## Sr2SnPbSi (Pm), -1.2% biaxial strain in the (010) plane
r2SCAN meta-GGA results
calculated bandgap energy: 0.00 eV

## B2 NiMn (Pm-3m)
PBEsol+DMFT results
max. long-lived d moment (PM state): 3.639 Bohr magnetons
highest instantaneous on-site magnetic moment of the d electrons: 3.770 Bohr magnetons

## Ni3Cu (P4/mmm)
DFT (PBEsol) results
D(E) averaged from about 0.2 eV below to about 0.2 eV above EF: 1.339 states/eV per atom
mean Fermi speed: 2.277 10⁵ m/s
spin polarization around the Fermi energy: -72.33 %
maximum site-projected spin moment: 0.609 Bohr magnetons

## CdGaSn2 (P4/mmm), lattice fixed to that of InGaSn2
r2SCAN meta-GGA results
intraband plasma frequency ωp (isotropic average): 9.287 eV
free-carrier plasma energy in the ab plane: 9.921 eV
c-axis Drude plasma frequency: 7.867 eV
bulk resistivity × MFP, directional mean: 8.285 10⁻¹⁶ Ω m²
ρ0λ within the basal plane: 7.252 10⁻¹⁶ Ω m²
ρ0 × λ (∥ c): 11.59 10⁻¹⁶ Ω m²

## SnGe5Si2 (R3m)
r2SCAN meta-GGA results
mean atomic volume: 23.6 Å³/atom

## Rb2PdF2IBr (Pm)
DFT (PBEsol) results
heat of formation: -1.66 eV/atom

## TiRh2 (Cmmm)
DFT (PBEsol) results
electron-phonon interaction constant lambda: 0.379
electron mean free path λ (300 K): 6.003 nm

## WPd3 (I4/mmm), +1% uniaxial strain along [110]
HISS results
calculated bandgap energy: 0.00 eV